According to r2SCAN meta-GGA, PrB₄ [P4/mbm, no. 127] has an unscreened Drude ħω_p of 2.92 eV, a minimum Drude plasma frequency over polarization directions of 2.60 eV, an energy of the lowest-lying plasmon of 17.36 eV, a solar energy absorption of an opaque layer of 51 %, a T_vis of a 10 nm film of 50 % and a width of the energy range where the principal components of Re ε differ in sign of 0.00 eV.
According to r2SCAN meta-GGA, La₂YRh₄As₃ [P-4m2, no. 115] has an interband ε2 averaged over 800–2500 nm of 23.
At the r²SCAN+rVV10 level, SrCaBiI [R-3m, no. 166] shows a Vzz at the I nucleus of -4.58 ×10²¹ V/m², an iodine electric field gradient (EFG) asymmetry parameter of 0.00, a magnitude of CQ(I) of 76.2 MHz and a highest I NQR frequency of 22.9 MHz.
According to HSE06 hybrid DFT, Cd3O2F2 [P21/c] has a computed lowest direct bandgap of 2.53 eV and a computed Eg (with SOC) of 2.40 eV.
At the r2SCAN meta-GGA level, La₃Ru₂Ga₇ [Cmmm, no. 65] shows a ρλ along the worst axis of 34.8 ×10⁻¹⁶ Ω m².
At the r2SCAN meta-GGA level, Y2Ru2Al [C2/c] shows a B0 of 109 GPa.
According to r2SCAN meta-GGA, shandite Co₃Sn₂S₂ has a Co-projected spin moment magnitude from a calculation with spin-orbit coupling of 0.44 μB and a net spin moment with SOC of 1.00 μB per formula unit.
According to r2SCAN meta-GGA, Na₆AmO₆ [R-3, no. 148] has an Am–O nearest-neighbor distance of 2.10 angstrom and a Na–O nearest-neighbor distance of 2.29 angstrom.
According to r2SCAN meta-GGA, Sc3Ru4Ga [P4/mmm] has an average Bader charge of Sc of 1.48 e, an average Bader charge of Ru of -1.20 e and an average Bader charge of Ga of 0.37 e.
According to r2SCAN meta-GGA, Ba₈In [I4/mmm, no. 139] (remark: metallic, and in good metals electrons carry most of the heat) has a K/μ of 1.54, a longitudinal speed of sound of 2.15 km s⁻¹, a transverse sound velocity of 1.27 km s⁻¹, a Debye velocity of 1.40 km s⁻¹, a Debye characteristic temperature of 107 K and a minimum lattice thermal conductivity of 0.17 W/(m·K).
According to r²SCAN+rVV10, Ta₂SeS₃ [P-6m2, no. 187] has a Ta–S nearest-neighbor distance of 2.48 angstrom and a Ta–Se nearest-neighbor distance of 2.58 angstrom.
According to r²SCAN+rVV10, TlCl₂ [I4₁/a, no. 88] has a B0 of 20 GPa.